Calculated properties

We ran r2SCAN with HSE06 band edges on a Li dopant on a Zn site (Li_Zn) in ZnGeAsP (space group Cc) and found that its transition level ε(0/−) measured from the VBM is 0.03 eV and its transition level ε(0/−) measured down from the CBM is 1.58 eV. We ran DFT (r2SCAN) on the (100) surface of Fe9Co7 (space group Pm-3m) (ending in 4 Co over 4 Fe) and found that its work function Φ is 4.02 eV. When a Sb dopant on a Te site (Sb_Te) in CsNaTe (space group P4/nmm) (under the most favorable growth conditions for the defect) is calculated with r2SCAN+rVV10 with HSE06 band edges, the defect formation energy E^f for a mid-gap Fermi level is 0.66 eV. When the Te vacancy (V_Te) in ordered Ba0.5Ca0.5Te2 (space group P4/nbm) (under the most favorable growth conditions for the defect) is calculated with r2SCAN+rVV10 with HSE06 band edges, the defect formation energy E^f for a mid-gap Fermi level is 0.86 eV. We ran DFT (r2SCAN) on an Y4RhZn2Al(01-12) slab (space group R-3m) (Zn-terminated, with Y beneath) and found that its direction-averaged surface stress (tensile positive) is 2.1 N/m. We ran r2SCAN with HSE06 band edges on O vacancy in SrY2Si3O10 (space group P-1) (site 2i at 0.03 0.71 0.04) and found that its number of unpaired electrons in the +2 charge state is 0.00, its number of unpaired electrons in the 0 charge state is 0.00, its number of unpaired electrons in the -1 charge state is 1 and its number of unpaired electrons in the -2 charge state is 0.00. We ran hybrid DFT (HSE06) on a Mg2CdZnS4(101) slab (space group I-42m) (terminated by half a plane of Mg, with S beneath, from the bulk band edges) and found that its ionization energy is 6.64 eV. When a defect pair of a Mg dopant on a Ti site and an Y dopant on a Ti site (Mg_Ti–Y_Ti) in anatase TiO2 is calculated with hybrid DFT (HSE06) (remark: the host may rearrange around Mg_Ti–Y_Ti(+1); a lower state of Mg_Ti–Y_Ti(+1) may be missing; the host may rearrange around Mg_Ti–Y_Ti(0)), the transition level ε(+/0) measured from the VBM is 0.86 eV and the transition level ε(+/0) measured down from the CBM is 2.79 eV. We ran DFT (r2SCAN) on a MoO3(10-1) slab (space group Pc) (terminated by half a plane of O, with 2 O and Mo2O beneath and, on the other side, terminated by half a plane of O, with O beneath) and found that its γ_avg is 0.58 J/m², its position of filled surface states above the valence band edge is 0.25 eV and its mean tensile surface stress averaged over in-plane directions is -0.7 N/m. We ran DD-RSH-CAM on a Mg dopant on a Zr site (Mg_Zr) in ordered Hf0.5Zr0.5O2 (space group P21) (remark: further charges may be stable) and found that its transition level ε(0/2−) measured from the VBM is 2.09 eV and its transition level ε(0/2−) measured down from the CBM is 4.65 eV. When a chemically disordered alloy of Cd0.857Ge0.143Te (space group F-43m) is calculated with r2SCAN+rVV10, the ΔE_mix is 6.3 meV atom⁻¹, the symmetric Margules parameter W is 0.103 eV per shared site, the volumetric mass density is 5.63 g/cm³ and the excess volume over the linear Vegard interpolation between end members is -0.9 %. We ran DD-RSH-CAM on a N dopant on a S site (N_S) in Y2ScInS6 (space group R3) (9b site (0.04, 0.68, 0.27)) and found that its transition level ε(+/−) measured from the VBM is 1.43 eV and its transition level ε(+/−) measured down from the CBM is 1.65 eV. We ran hybrid DFT (HSE06) on a N dopant on a S site (N_S) in HfS2 (space group R-3m) (on the 6c site with fractional coordinates (0, 0, 0.21)) (remark: further charges may be stable) and found that its transition level ε(0/−) measured from the VBM is 0.03 eV and its transition level ε(0/−) measured down from the CBM is 1.79 eV. When Ag on Zn's site in Ag2ZnSnS4 (space group I-42m) is calculated with hybrid DFT (HSE06), the transition level ε(0/−) measured from the VBM is 0.26 eV and the transition level ε(0/−) measured down from the CBM is 1.08 eV. When TiNbTe4 (space group P2/m) is calculated with r2SCAN+rVV10, the layer exfoliation energy is 21.7 meV/Å^2, the exfoliation energy E_exf is 87 meV atom⁻¹, the exfoliation energy from a more stable stacking is 23.7 meV/Å^2, the density of states D(E_F) of the free-standing layer is 0.56 per eV per atom and the Φ_monolayer is 4.75 eV. When a Sb antisite on the Nd site (Sb_Nd) in Ba2NdSbO6 (space group R-3) is calculated with r2SCAN with HSE06 band edges, the ZPL of the conduction-band-to-defect transition (initial charge state +1) is 3.20 eV, the relaxation energy for electron capture in charge state +1 is 0.95 eV, the average phonon energy for electron capture in charge state +1 is 66 meV, the lower bound on the Huang–Rhys factor S for electron capture in charge state +1 is 14.4, the classical electron capture barrier for charge state +1 is 1.34 eV and the emission maximum assuming radiative electron capture by a center of charge +1 is 2.25 eV. We ran hybrid DFT (HSE06) on a skutterudite Rh2Ge3Se3(11-20) slab (Se-terminated, with Ge beneath, from the bulk band edges) and found that its ionization energy is 4.93 eV. When the Ba self-interstitial (Ba_i) in BaTeS3 (space group Pnma) (under the most favorable growth conditions for the defect) is calculated with r2SCAN+rVV10 with HSE06 band edges (remark: further charges may be stable), the defect formation energy E^f for a mid-gap Fermi level is 3.64 eV. We ran PBE0 on a defect pair of H at an interstitial site and H at an interstitial site (H_i–H_i) in θ-Al2O3 (space group C2/m) and found that its transition level ε(2+/0) measured from the VBM is 3.85 eV and its transition level ε(0/2−) measured from the VBM is 5.46 eV. We ran r2SCAN+rVV10 on a NaOH(11-1) slab (space group P21/m) (O-terminated, with NaH beneath) and found that its specific surface energy is 0.31 J/m². When an Al4GeO8(71-1) slab (space group C2/m) (Al4GeO8-terminated, with Al4GeO8 beneath, from the bulk band edges) is calculated with DFT (r2SCAN), the ionization energy is 8.52 eV. When a defect pair of an Al dopant on a Hf site and a Sr dopant on a Hf site (Al_Hf–Sr_Hf) in ferroelectric orthorhombic HfO2 is calculated with hybrid DFT (HSE06), the complex binding energy (energy cost of separating the pair) for (Al_Hf-Sr_Hf)[3−] formed from Al_Hf[−] + Sr_Hf[2−] is 0.10 eV. We ran r2SCAN+rVV10 on a chemically disordered alloy of AsSbTe3 (space group R-3m) and found that its formation energy is -0.05 eV/atom. When an Y2PdAu(001) slab (space group P21/m) (Y-terminated, with Pd beneath) is calculated with DFT (r2SCAN), the work function Φ is 2.64 eV.